Crystal & Theory & Remark & Result \\
\hline
single Ru adatom on Mg-substituted Ta(110) (Mg in 1/4 of the top layer) & transition-state theory on RPBE & not checked against measurements; the adatom is metastable, as it's lower once it enters or rearranges the surface; the added element's arrangement is assumed; the prefactor is assumed, and may be tenfold off & k_hop per path along the easiest direction (T = 25 °C) 6.7e-19 s⁻¹; k_hop per path along the easiest direction (T = 100 °C) 1.4e-12 s⁻¹; k_hop per path along the easiest direction (T = 250 °C) 2.4e-05 s⁻¹; k_hop per path along the easiest direction (T = 400 °C) 0.27 s⁻¹ \\
single Hf adatom on θ-TaN(0001), with a full layer of NH in the places of the next N & transition-state theory on RPBE & the same calculation in r2SCAN+rVV10 missed its lab check on barriers; it has partly or wholly broken a bond of the surface; an idealized termination; the prefactor is assumed, and may be tenfold off & k_hop per path along the easiest direction (T = 25 °C) 1.2e-15 s⁻¹; k_hop per path along the easiest direction (T = 100 °C) 5.7e-10 s⁻¹; k_hop per path along the easiest direction (T = 250 °C) 0.0018 s⁻¹; k_hop per path along the easiest direction (T = 400 °C) 7.5 s⁻¹ \\
lone Re ad-atom on Pd(111) & transition-state theory on PBEsol & the same calculation in r2SCAN+rVV10 missed its lab check on barriers; functionals disagree on its spin & k_hop per path along the easiest direction (T = 25 °C) 1.6e+11 s⁻¹ \\
lone C ad-atom on Fe(100) & transition-state theory on RPBE & the same calculation in r2SCAN+rVV10 missed its lab check on barriers; the prefactor is assumed, and may be tenfold off & k_hop per path along the easiest direction (T = 25 °C) 1.4e-08 s⁻¹; k_hop per path along the easiest direction (T = 100 °C) 0.00024 s⁻¹; k_hop per path along the easiest direction (T = 250 °C) 18 s⁻¹; k_hop per path along the easiest direction (T = 400 °C) 10000 s⁻¹ \\
Co/Cu(100) (single Co adatom, 0.25 ML C) & transition-state theory on RPBE with r2SCAN+rVV10's prefactor & not checked against measurements; the added element's arrangement is assumed & k_hop per path along the easiest direction (T = 25 °C) 11000 s⁻¹; k_hop per path along the easiest direction (T = 100 °C) 600000 s⁻¹; k_hop per path along the easiest direction (T = 250 °C) 5.5e+07 s⁻¹; k_hop per path along the easiest direction (T = 400 °C) 6.8e+08 s⁻¹ \\
single zinc adatom on a bare InP(110) surface & transition-state theory on rev-vdW-DF2 with r2SCAN+rVV10's prefactor & the same calculation in r2SCAN+rVV10 missed its lab check on barriers; the adatom is metastable, as it's lower once it enters or rearranges the surface & k_hop per path along the easiest direction (T = 25 °C) 390000 s⁻¹; k_hop per path along the easiest direction (T = 100 °C) 9.4e+06 s⁻¹; k_hop per path along the easiest direction (T = 250 °C) 3.6e+08 s⁻¹; k_hop per path along the easiest direction (T = 400 °C) 2.7e+09 s⁻¹ \\
a single Al adatom on Ag(111) under 1.5% of biaxial tension & transition-state theory on r2SCAN+rVV10 & not checked against measurements; only a scale, as the barrier is under 3 kT & k_hop per path along the easiest direction (T = 25 °C) 2.7e+11 s⁻¹; k_hop per path along the easiest direction (T = 100 °C) 4.3e+11 s⁻¹; k_hop per path along the easiest direction (T = 250 °C) 7.2e+11 s⁻¹; k_hop per path along the easiest direction (T = 400 °C) 9.7e+11 s⁻¹ \\
a single N adatom on Os(0001) & transition-state theory on RPBE with r2SCAN+rVV10's prefactor & the same calculation in r2SCAN+rVV10 missed its lab check on barriers & k_hop per path along the easiest direction (T = 25 °C) 0.0031 s⁻¹; k_hop per path along the easiest direction (T = 100 °C) 4.2 s⁻¹; k_hop per path along the easiest direction (T = 250 °C) 16000 s⁻¹; k_hop per path along the easiest direction (T = 400 °C) 1.5e+06 s⁻¹ \\
single Cu adatom on Ag-substituted Al(111) (Ag in 1/4 of the top layer) & transition-state theory on PBEsol with r2SCAN+rVV10's prefactor & not checked against measurements; the added element's arrangement is assumed & k_hop per path along the easiest direction (T = 25 °C) 7.2e+08 s⁻¹; k_hop per path along the easiest direction (T = 100 °C) 3.8e+09 s⁻¹; k_hop per path along the easiest direction (T = 250 °C) 2.5e+10 s⁻¹; k_hop per path along the easiest direction (T = 400 °C) 7.1e+10 s⁻¹ \\
individual V atom on an uncovered GaN(101̄0) substrate & transition-state theory on r2SCAN+rVV10 & this method missed its lab check on barriers; a lower site may have been missed; the adatom is metastable, as it's lower once it enters or rearranges the surface; assumes that the spin changes freely along the path; functionals disagree on its spin & k_hop per path along the easiest direction (T = 25 °C) 1500 s⁻¹; k_hop per path along the easiest direction (T = 100 °C) 140000 s⁻¹; k_hop per path along the easiest direction (T = 250 °C) 2.4e+07 s⁻¹; k_hop per path along the easiest direction (T = 400 °C) 4.1e+08 s⁻¹ \\
a single Mn adatom on monolayer WS2 & transition-state theory on PBEsol with r2SCAN+rVV10's prefactor & the same calculation in r2SCAN+rVV10 missed its lab check on barriers; assumes that the spin changes freely along the path; functionals disagree on its spin & k_hop per path along the easiest direction (T = 25 °C) 380 s⁻¹; k_hop per path along the easiest direction (T = 100 °C) 38000 s⁻¹; k_hop per path along the easiest direction (T = 250 °C) 7e+06 s⁻¹; k_hop per path along the easiest direction (T = 400 °C) 1.3e+08 s⁻¹ \\
single Nb adatom on TiN(111) with 1 ML of O occupying the sites of the next N layer & transition-state theory on r2SCAN+rVV10 & this method missed its lab check on barriers; an idealized termination & k_hop per path along the easiest direction (T = 25 °C) 6.6e-11 s⁻¹; k_hop per path along the easiest direction (T = 100 °C) 2.9e-06 s⁻¹; k_hop per path along the easiest direction (T = 250 °C) 0.58 s⁻¹; k_hop per path along the easiest direction (T = 400 °C) 500 s⁻¹ \\